First-principles data

DD-PBE0 on HSE06 geometries run on h-BN, C_{B}–Vac_{N} complex, in the -1 charge state with spin 1/2, roughly C1 point symmetry, at the measured lattice (remark: this charge is never the stable one) finished: net spin on all the B atoms = 0.18 electrons, net spin on all the C atoms = 0.63 electrons, net spin on all the N atoms = 0.18 electrons